First-principles data

| Crystal | System | Theory | Remark | Result |
|---|---|---|---|---|
| amorphous SiO2 with 4.1 Si-CH3 per nm² | surface Si atom (bonded to 4 O; 2.2 Å below the adsorbate-free surface's top heavy atom) beside reacted acetylacetone (enol) (turned into C6H11O2 (with CH3 from the slab, on Si)), coverage 0.69 per nm² | HSE06 ΔSCF on r2SCAN+rVV10 geometries | its lab check passed, but had no case like this; one small patch, and a learned potential made the glass; other products may be lower | Si 2p3/2 core-electron binding energy (CEBE) from the adsorbate-free substrate's vacuum level on a scale anchored to one measured line 107.95 eV; Si 2p3/2 core-level shift with respect to the substrate line -0.15 eV |
| bare Cu(111) | Si atom (in ClSi; bonded to Cl, and to 3 Cu of the surface) of reacted SiCl2 (split into ClSi (on Cu) and Cl (on Cu)), coverage 1.14 per nm² | PBEsol ΔSCF on r2SCAN+rVV10 geometries | its lab check passed, but had no case like this; other products may be lower | binding energy E_b of the silicon 2p3/2 level with respect to the Fermi energy after calibration to one experimental line 99.84 eV |
| half-monolayer (2×1) phase of O in triply coordinated sites on Mo(110) | Si atom (bonded to 3 C and Cl) of intact adsorbed SiMe3Cl, coverage 0.89 × 10¹⁴ cm⁻² | PBEsol ΔSCF on r2SCAN+rVV10 geometries | its lab check passed, but had no case like this; at best metastable, as a reacted form is lower | binding energy E_b of the silicon 2p3/2 level with respect to the Fermi energy after calibration to one experimental line 101.28 eV |
| clean Si(100)-p(2×2) with buckled dimers | surface Si atom (bonded to 3 Si, and to Co of the adsorbate; 0.3 Å below the adsorbate-free surface's top heavy atom) beside intact adsorbed Co(CO)3(NO), coverage 0.85 × 10¹⁴ cm⁻² | HSE06 ΔSCF on r2SCAN+rVV10 geometries | its lab check passed, but had no case like this | Si 2p3/2 core-electron binding energy (CEBE) from the adsorbate-free substrate's vacuum level on a scale anchored to one measured line 104.06 eV; Si 2p3/2 core-level shift with respect to the substrate line -0.24 eV |
| CoSi2(111) without adsorbates, its outer trilayer consisting of one Co plane between two Si planes | surface Si atom (bonded to 4 Co and 2 Si, and to Hf of the adsorbate; 1.5 Å below the adsorbate-free surface's top heavy atom) beside reacted HfCl4 (split into Cl3Hf (on Co and Si) and Cl (on Co and Si)), coverage 0.91 × 10¹⁴ cm⁻² | r2SCAN ΔSCF on r2SCAN+rVV10 geometries | its lab check passed, but had no case like this; other products may be lower | binding energy E_b of the silicon 2p3/2 level with respect to the Fermi energy after calibration to one experimental line 99.33 eV; Si 2p3/2 core-level shift with respect to the substrate line -0.06 eV; Si 2p3/2 BE shift from the substrate line (initial-state part only) 0.01 eV; final-state relaxation term in BE(Si 2p3/2) − BE(substrate Si 2p3/2) -0.07 eV |
| Si0.5Ge0.5(100)-(2×1):H with one H per dimer atom | surface Si atom (bonded to Si and 2 Ge, and to O of the adsorbate; 0.1 Å below the adsorbate-free surface's top heavy atom) beside reacted hexafluoroacetylacetone (enol) (turned into C5H3F6O2 (with H from the slab, on Si)), coverage 0.82 × 10¹⁴ cm⁻² | HSE06 ΔSCF on r2SCAN+rVV10 geometries | its lab check passed, but had no case like this; one random arrangement of the alloy; other products may be lower | Si 2p3/2 core-electron binding energy (CEBE) from the adsorbate-free substrate's vacuum level on a scale anchored to one measured line 104.99 eV; Si 2p3/2 core-level shift with respect to the substrate line 0.99 eV |
| bare (100) face of TiN | Si atom (in Cl2HSi; bonded to H and 2 Cl, and to Ti of the surface) of reacted SiHCl3 (split into Cl2HSi (on Ti) and Cl (on Ti)), coverage 0.86 × 10¹⁴ cm⁻² | RPBE ΔSCF on r2SCAN+rVV10 geometries | its lab check passed, but had no case like this; other products may be lower | binding energy E_b of the silicon 2p3/2 level with respect to the Fermi energy after calibration to one experimental line 101.11 eV |
| clean NiSi(010) (Pnma setting, b the shortest axis) | surface Si atom (bonded to 4 Ni and Si, and to N of the adsorbate; level with the adsorbate-free surface's top heavy atom; one of 2 alike) beside intact adsorbed benzotriazole, coverage 0.89 × 10¹⁴ cm⁻² | PBEsol ΔSCF on r2SCAN+rVV10 geometries | its lab check passed, but had no case like this; the thin slab distorts; the surface is metastable, as it has a lower form | binding energy E_b of the silicon 2p3/2 level with respect to the Fermi energy after calibration to one experimental line 99.80 eV; Si 2p3/2 core-level shift with respect to the substrate line 0.04 eV |
| adsorbate-free cubic-phase TaN(100) with structural distortion | Si atom (in C3H9Si; bonded to 3 C, and to Ta of the surface) of reacted SiMe3Cl (split into C3H9Si (on Ta) and Cl (on Ta)), coverage 0.65 × 10¹⁴ cm⁻² | RPBE ΔSCF on r2SCAN+rVV10 geometries | its lab check passed, but had no case like this; the thin slab distorts; the surface is metastable, as it has a lower form; the slab is probably too thin, so it may be 0.4 eV off; other products may be lower | binding energy E_b of the silicon 2p3/2 level with respect to the Fermi energy after calibration to one experimental line 99.43 eV |
| clean (10-10) surface of β-Si3N4 | surface Si atom (bonded to 3 N, and to F of the adsorbate; 0.4 Å above the adsorbate-free surface's top heavy atom) beside reacted HF (split into F (on Si) and H (on N)), coverage 0.76 × 10¹⁴ cm⁻² | PBEsol ΔSCF on r2SCAN+rVV10 geometries | its lab check passed, but had no case like this; other products may be lower | Si 2p3/2 core-electron binding energy (CEBE) from the adsorbate-free substrate's vacuum level on a scale anchored to one measured line 108.07 eV; Si 2p3/2 core-level shift with respect to the substrate line 0.80 eV |
| bare Rh(111) | Si atom (in Cl2Si; bonded to 2 Cl, and to 3 Rh of the surface; one of 2 alike) of reacted Si2Cl6 (split into 2 × Cl2Si (on Rh) and 2 × Cl (on Rh)), coverage 1.01 per nm² | RPBE ΔSCF on r2SCAN+rVV10 geometries | its lab check passed, but had no case like this; other products may be lower | binding energy E_b of the silicon 2p3/2 level with respect to the Fermi energy after calibration to one experimental line 100.52 eV |
| bare (100) face of MgO | Si atom (bonded to 3 C and Cl) of intact adsorbed SiMe3Cl, coverage 0.71 × 10¹⁴ cm⁻² | r2SCAN ΔSCF on r2SCAN+rVV10 geometries | its lab check passed, but had no case like this; at best metastable, as a reacted form is lower | Si 2p3/2 core-electron binding energy (CEBE) from the adsorbate-free substrate's vacuum level on a scale anchored to one measured line 106.46 eV |